Calculations on Zn10PdNi [Imm2] with r2SCAN yield a mean atomic volume of 13 Å^3/atom.